Relaxed structures from a DFT study of atomic F adsorbed on Si-terminated tetragonal WSi2(112) precovered with 12.1 O per nm²

They can include metastable forms and reference structures, such as a clean host or a free molecule. Learned potentials proposed many of the starting structures, and made any amorphous part.

A slab (FO15Si60W24), relaxed in rev-vdW-DF2 with the first 48 atoms held:
100
Lattice="12.8777 0 0 -3.2607 9.6582 0 0 0 25" pbc="T T F"
Si 3.079 3.092 6
Si 9.518 3.092 6
Si -0.154 6.311 6
Si 6.285 6.311 6
Si 3.051 9.531 6
Si 9.49 9.531 6
Si 5.51 2.3 6.67
Si 11.949 2.3 6.67
Si 2.276 5.519 6.67
Si 8.715 5.519 6.67
Si -0.957 8.739 6.67
Si 5.482 8.739 6.67
W 1.479 1.485 7.322
W 7.918 1.485 7.322
W 4.685 4.705 7.322
W 11.124 4.705 7.322
W 1.451 7.924 7.322
W 7.89 7.924 7.322
Si 3.887 0.671 7.973
Si 10.326 0.671 7.973
Si 0.654 3.89 7.973
Si 7.093 3.89 7.973
Si 3.86 7.109 7.973
Si 10.299 7.109 7.973
Si 3.085 3.098 8.643
Si 9.524 3.098 8.643
Si -0.148 6.317 8.643
Si 6.29 6.317 8.643
Si 3.057 9.537 8.643
Si 9.496 9.537 8.643
W 5.493 2.283 9.294
W 11.932 2.283 9.294
W 2.26 5.503 9.294
W 8.699 5.503 9.294
W -0.973 8.722 9.294
W 5.465 8.722 9.294
Si 1.462 1.468 9.946
Si 7.901 1.468 9.946
Si 4.668 4.688 9.946
Si 11.107 4.688 9.946
Si 1.435 7.907 9.946
Si 7.874 7.907 9.946
Si 3.893 0.676 10.616
Si 10.332 0.676 10.616
Si 0.66 3.896 10.616
Si 7.099 3.896 10.616
Si 3.866 7.115 10.616
Si 10.304 7.115 10.616
W 3.077 3.098 11.231
W 9.523 3.08 11.197
W -0.136 6.302 11.204
W 6.273 6.319 11.224
W 3.06 9.52 11.222
W 9.482 9.544 11.235
Si 5.509 2.327 12.009
Si 11.856 2.254 12.036
Si 2.21 5.448 12.019
Si 8.709 5.564 11.99
Si 5.404 8.678 11.993
Si -0.962 8.776 11.997
Si 11.218 4.738 12.545
Si 1.577 1.525 12.583
Si 7.999 1.515 12.554
Si 4.774 4.742 12.572
Si 1.563 7.947 12.576
Si 7.991 7.963 12.568
W 3.973 0.688 13.137
W 7.206 3.919 13.118
W 10.387 7.12 13.118
W 10.274 0.616 13.275
W 0.607 3.825 13.284
W 3.85 7.012 13.289
O 9.088 3.918 14.488
O -0.65 7.143 14.513
Si 5.56 8.59 14.491
Si 3.631 2.596 14.645
Si -2.893 8.98 14.627
O 5.782 0.862 14.722
Si 11.923 2.253 14.687
Si 2.223 5.455 14.657
Si 6.96 5.741 14.695
O 12.079 0.516 14.835
O 2.411 3.735 14.849
Si 9.696 5.5 14.93
O 5.818 6.937 14.905
Si -0.135 8.753 14.88
Si 9.316 2.304 15.027
Si 6.428 2.47 14.967
Si -0.343 5.524 15.031
O 3.9 8.386 15.085
O 4.924 3.028 15.613
O -1.587 9.307 15.597
O 8.251 6.021 15.693
Si 2.638 9.245 15.756
O 7.834 2.121 15.861
O 10.751 2.508 15.889
O 11.075 5.297 15.866
O 1.094 5.773 15.881
O 1.169 8.577 15.947
F 6.409 0.006 17.193

A slab (FO15Si60W24), relaxed in rev-vdW-DF2 with the first 48 atoms held:
100
Lattice="12.8777 0 0 -3.2607 9.6582 0 0 0 25" pbc="T T F"
Si 3.079 3.092 6
Si 9.518 3.092 6
Si -0.154 6.311 6
Si 6.285 6.311 6
Si 3.051 9.531 6
Si 9.49 9.531 6
Si 5.51 2.3 6.67
Si 11.949 2.3 6.67
Si 2.276 5.519 6.67
Si 8.715 5.519 6.67
Si -0.957 8.739 6.67
Si 5.482 8.739 6.67
W 1.479 1.485 7.322
W 7.918 1.485 7.322
W 4.685 4.705 7.322
W 11.124 4.705 7.322
W 1.451 7.924 7.322
W 7.89 7.924 7.322
Si 3.887 0.671 7.973
Si 10.326 0.671 7.973
Si 0.654 3.89 7.973
Si 7.093 3.89 7.973
Si 3.86 7.109 7.973
Si 10.299 7.109 7.973
Si 3.085 3.098 8.643
Si 9.524 3.098 8.643
Si -0.148 6.317 8.643
Si 6.29 6.317 8.643
Si 3.057 9.537 8.643
Si 9.496 9.537 8.643
W 5.493 2.283 9.294
W 11.932 2.283 9.294
W 2.26 5.503 9.294
W 8.699 5.503 9.294
W -0.973 8.722 9.294
W 5.465 8.722 9.294
Si 1.462 1.468 9.946
Si 7.901 1.468 9.946
Si 4.668 4.688 9.946
Si 11.107 4.688 9.946
Si 1.435 7.907 9.946
Si 7.874 7.907 9.946
Si 3.893 0.676 10.616
Si 10.332 0.676 10.616
Si 0.66 3.896 10.616
Si 7.099 3.896 10.616
Si 3.866 7.115 10.616
Si 10.304 7.115 10.616
W 3.081 3.1 11.219
W 9.529 3.09 11.192
W -0.145 6.306 11.194
W 6.281 6.322 11.214
W 3.056 9.534 11.194
W 9.492 9.541 11.215
Si 5.508 2.358 12.006
Si 8.708 5.577 12.007
Si -0.962 8.79 12.009
Si 11.857 2.245 12.059
Si 2.196 5.462 12.069
Si 5.383 8.693 12.1
Si 11.231 4.732 12.547
Si 1.554 7.947 12.543
Si 1.596 1.53 12.581
Si 8.033 1.513 12.557
Si 4.806 4.748 12.591
Si 8.004 7.976 12.59
W 4.002 0.685 13.113
W 7.21 3.903 13.114
W 10.411 7.121 13.118
W 3.792 7.017 13.242
W 10.293 0.593 13.267
W 0.618 3.813 13.267
O 5.895 0.702 14.488
O 9.088 3.906 14.491
O -0.581 7.13 14.5
Si 11.965 2.229 14.69
Si 3.677 2.522 14.691
Si 2.304 5.446 14.715
Si 6.876 5.754 14.689
Si -2.783 8.958 14.706
O 12.204 0.517 14.847
O 5.747 6.987 14.805
Si 6.476 2.285 14.921
O 2.504 3.719 14.862
Si 9.674 5.495 14.922
Si 0.023 8.717 14.92
Si 9.343 2.28 15.016
Si -0.33 5.503 15.021
Si 2.912 8.726 14.982
Si 5.842 8.71 15.176
O 5.006 2.835 15.635
O 8.213 6.036 15.635
O -1.445 9.27 15.639
O 7.868 2.083 15.846
O 11.071 5.3 15.842
O 1.427 8.523 15.818
O 10.784 2.494 15.87
O 1.106 5.7 15.884
O 4.319 8.898 15.859
F 6.825 8.717 16.453

A slab (O15Si60W24), relaxed in rev-vdW-DF2 with the first 48 atoms held:
99
Lattice="12.8777 0 0 -3.2607 9.6582 0 0 0 25" pbc="T T F"
Si 3.079 3.092 6
Si 9.518 3.092 6
Si -0.154 6.311 6
Si 6.285 6.311 6
Si 3.051 9.531 6
Si 9.49 9.531 6
Si 5.51 2.3 6.67
Si 11.949 2.3 6.67
Si 2.276 5.519 6.67
Si 8.715 5.519 6.67
Si -0.957 8.739 6.67
Si 5.482 8.739 6.67
W 1.479 1.485 7.322
W 7.918 1.485 7.322
W 4.685 4.705 7.322
W 11.124 4.705 7.322
W 1.451 7.924 7.322
W 7.89 7.924 7.322
Si 3.887 0.671 7.973
Si 10.326 0.671 7.973
Si 0.654 3.89 7.973
Si 7.093 3.89 7.973
Si 3.86 7.109 7.973
Si 10.299 7.109 7.973
Si 3.085 3.098 8.643
Si 9.524 3.098 8.643
Si -0.148 6.317 8.643
Si 6.29 6.317 8.643
Si 3.057 9.537 8.643
Si 9.496 9.537 8.643
W 5.493 2.283 9.294
W 11.932 2.283 9.294
W 2.26 5.503 9.294
W 8.699 5.503 9.294
W -0.973 8.722 9.294
W 5.465 8.722 9.294
Si 1.462 1.468 9.946
Si 7.901 1.468 9.946
Si 4.668 4.688 9.946
Si 11.107 4.688 9.946
Si 1.435 7.907 9.946
Si 7.874 7.907 9.946
Si 3.893 0.676 10.616
Si 10.332 0.676 10.616
Si 0.66 3.896 10.616
Si 7.099 3.896 10.616
Si 3.866 7.115 10.616
Si 10.304 7.115 10.616
W 3.078 3.098 11.225
W 9.524 3.082 11.194
W -0.138 6.307 11.201
W 6.278 6.318 11.213
W 3.059 9.525 11.215
W 9.486 9.546 11.228
Si 5.511 2.336 12.017
Si 11.86 2.259 12.042
Si 2.209 5.458 12.032
Si 8.704 5.569 11.995
Si 5.413 8.678 11.997
Si -0.955 8.781 12.007
Si 11.222 4.739 12.545
Si 1.583 1.532 12.587
Si 7.999 1.513 12.558
Si 4.785 4.755 12.574
Si 1.56 7.962 12.591
Si 7.994 7.969 12.563
W 3.979 0.701 13.137
W 7.209 3.915 13.115
W 10.386 7.119 13.114
W 10.278 0.616 13.261
W 0.609 3.832 13.277
W 3.849 7.034 13.27
O 9.09 3.909 14.478
O -0.663 7.148 14.506
Si 5.54 8.613 14.513
Si -2.898 8.978 14.625
O 5.732 0.838 14.706
Si 11.921 2.252 14.688
Si 3.629 2.596 14.669
Si 2.234 5.483 14.679
Si 6.963 5.73 14.717
O 12.071 0.513 14.822
O 2.417 3.756 14.835
Si 6.405 2.402 14.95
Si 9.698 5.488 14.93
O 5.865 6.959 14.894
Si -0.12 8.759 14.903
Si 9.309 2.294 15.023
Si -0.345 5.534 15.028
O 3.909 8.425 14.977
O 4.929 3.05 15.604
O -1.597 9.321 15.581
O 8.265 6.004 15.704
O 7.831 2.112 15.847
O 10.745 2.5 15.885
O 11.077 5.288 15.861
O 1.083 5.769 15.887
O 1.149 8.6 15.951
Si 2.678 9.325 16.049
